Simulation summary

With r2SCAN+U, we obtain for WCuRa2O6 (I4/mmm) a sizes of spin moments (with spin-orbit coupling, Cu) of 0.71 μB.